Calculated properties

Ti diffusion along the Σ11 (332)[1-10] symmetric tilt grain boundary in bcc Mo | r2SCAN meta-GGA (remark: this method missed its lab check) | relative energy of substitutional Ti, referenced to the most stable Ti state there 0.00 eV | E(Ti_Mo + V_Mo pair) − E(most stable Ti state there) 1.64 eV | Ti interstitial(cy) energy relative to the Ti ground-state configuration there 2.16 eV
Ti diffusion along the coincidence interface of Cu(111) with Si-terminated 3C-SiC(111), matched at 13:9 surface cells, rotated by 13.9°, SiC strained by -1.4% and -1.4% | RPBE (remark: the same calculation in r2SCAN missed its lab check; an idealized interface) | relative energy of substitutional Ti, referenced to the most stable Ti state there 0.00 eV | E(Ti_Cu + V_Cu pair) − E(most stable Ti state there) 0.82 eV
Ti diffusion along the coincidence interface of Ru(0001) with Al-terminated α-Al2O3(0001), 3:1 coincidence cell, rotation angle 30°, Al₂O₃ strained by -1.6% and -1.6% | DFT (PBEsol) (remark: the same calculation in r2SCAN missed its lab check; an idealized interface; the cell's two interfaces act on each other across the thin layer) | relative energy of substitutional Ti, referenced to the most stable Ti state there 0.00 eV | E(Ti_Ru + V_Ru pair) − E(most stable Ti state there) 1.10 eV | Ti interstitial(cy) energy relative to the Ti ground-state configuration there 3.07 eV
Ti solute diffusion along the fcc-Ir Σ7 (321)/[1̄11] symmetric tilt GB | RPBE (remark: the same calculation in r2SCAN missed its lab check) | relative energy of substitutional Ti, referenced to the most stable Ti state there 0.00 eV | E(Ti_Ir + V_Ir pair) − E(most stable Ti state there) 1.07 eV